Simulation summary

* AlBNAs (R3m): PET-OMAD-S (machine-learned potential) bulk modulus 147 GPa
* Ba3CaBe2N4 (Amm2): r2SCAN meta-GGA energy of formation -0.86 eV per atom